SnSiO4 in Cmmm, #65, at 5 GPa by vdW-DF3-opt2 -> theoretical E_gap 2.46 eV
Pd-Ni-Ga compound PdNi2Ga in P4/mmm, #123 by BLYP -> theoretical E_gap 0.00 eV
YScIn2N4 (yttrium scandium indium nitride) in P4/mmm, #123 by optB86b-vdW -> theoretical E_gap 0.00 eV
GeSnSSe in Cm by HSE06 hybrid DFT -> theoretical E_gap 0.89 eV